Cadmium incorporated on the gallium sublattice (Cd$_{Ga}$) in Au$_2$GaSrZn (I$\bar{4}$m2) (substitution level 1/5) was studied in HSEsol, where its density of states within about 0.4 eV of the Fermi level equals 0.396 states/eV per atom.

Within r²SCAN+SOC, neutral antisite zinc on the yttrium sublattice (Zn$_{Y}$) in AuY$_2$Zn$_7$ (P$\bar{4}$m2) (30 atoms/cell) is found to have a density of states within about 0.4 eV of the Fermi level of 0.460 states/eV per atom.

HfS$_6$VZr (R3) was studied in r²SCAN+D3(BJ)-ATM, where its density of states within about 0.4 eV of the Fermi level equals 0.346 states/eV per atom, its spin polarisation near the Fermi level equals 84.48 % and its largest spin moment on one atom equals 1.179 μB.

Indium incorporated on the germanium sublattice (In$_{Ge}$) in CaGePRh$_2$ (I4mm) (x_In = 20%) was studied in r²SCAN, where its density of states within about 0.4 eV of the Fermi level equals 0.444 states/eV per atom.

Within GGA-PBEsol, carbon incorporated on the nitrogen sublattice (C$_{N}$) (next to 6 Mo) in Mo$_3$N$_4$Ti (P6$_3$/mmc) (x_C = 12.5%) is found to have a density of states within about 0.4 eV of the Fermi level of 0.404 states/eV per atom.

Zinc incorporated on the palladium sublattice (Zn$_{Pd}$) (next to 7 Mg, 6 Pd and 1 Sn) in Mg$_5$Pd$_6$Sn (P2/m) (substitution level 1/12) was studied in r²SCAN, where its density of states within about 0.4 eV of the Fermi level equals 0.338 states/eV per atom.

Within optB88-vdW, Re substituting for Pt in Pt2Si3 (P63/mmc) (25% Re) is found to have a density of states within about 0.4 eV of the Fermi level of 0.389 states/eV per atom.

Neutral antisite indium on the silver sublattice (In$_{Ag}$) in AgIn$_2$ (Fm$\bar{3}$m) (24 atoms/cell) was studied in GGA-PBEsol (remark: doubtful), where its density of states within about 0.4 eV of the Fermi level equals 0.381 states/eV per atom.

Within r²SCAN+D4, CaCuO2 (P4/mmm) is found to have a density of states within about 0.4 eV of the Fermi level of 0.173 states/eV per atom.

Neutral antisite vanadium on the hafnium sublattice in Hf$_2$RhV$_3$ (R$\bar{3}$m) (24 atoms/cell) was studied in r²SCAN, where its density of states within about 0.4 eV of the Fermi level equals 0.824 states/eV per atom.

Neutral antisite gold on the indium sublattice (Au$_{In}$) (site 2 of 3) in AuIn$_3$Pd$_4$ (P4/mmm) (32 atoms/cell) was studied in optB88-vdW, where its density of states within about 0.4 eV of the Fermi level equals 0.360 states/eV per atom.

Within HSE, niobium incorporated on the tantalum sublattice (Nb$_{Ta}$) in Al$_5$Ir$_4$Ta (P4/mmm) (substitution level 1/4) is found to have a density of states within about 0.4 eV of the Fermi level of 0.178 states/eV per atom.

Within r²SCAN+rVV10, neutral antisite cobalt on the germanium sublattice (Co$_{Ge}$) in Co$_3$GeY$_2$ (P6$_3$/mmc) (36 atoms/cell) is found to have a density of states within about 0.4 eV of the Fermi level of 0.729 states/eV per atom, a spin polarisation near the Fermi level of -36.32 %, a net spin moment of the cell of 21.92 μB and a largest spin moment on one atom of 1.747 μB.

Within GGA-PBEsol, copper incorporated on the platinum sublattice (Cu$_{Pt}$) in In$_5$PtZr (P4/mmm) (substitution level 1/4) is found to have a density of states within about 0.4 eV of the Fermi level of 0.480 states/eV per atom.

AsAuPdSbSr (P4/nmm) was studied in GGA-PBEsol, where its density of states within about 0.4 eV of the Fermi level equals 0.395 states/eV per atom.

Ba2Cu4SnSb3 (P-4m2) was studied in r²SCAN, where its density of states within about 0.4 eV of the Fermi level equals 0.324 states/eV per atom.